Crystal	Space group	Functional	Result
monoclinic MoCrC (molybdenum chromium carbide)	P2₁/c, #14	PBEsol	theoretical density 8.11 g cm⁻³; decomposition energy ΔEd (compound minus competing phases) 47 meV/atom; D(EF) 0.74 per eV per atom
ZnBeTe2	P-4m2	HSE06	hole Fermi surface complexity factor (HSE06) 0.8; mh* in the lightest direction (HSE06) 0.39 m_0; HSE06 hole effective mass along the heaviest direction 0.53 m_0; HSE06 minimum direct VB1–VB2 splitting near the VBM 0.08 eV; assured Nv*K* for holes (HSE06) 0.8; assured m*_DOS,h (HSE06) 0.37 m_0